First-principles data

## GaAlInScO6 (R3)
MACE-MPA-0 (machine-learned potential) results
formation energy: -2.58 eV per atom

## As2Se3 (C2/m)
rev-vdW-DF2 results
formation energy: -0.13 eV per atom
experiment: As2Se3 (phase not stated): formation enthalpy -24.5 kcal/mol (298 K)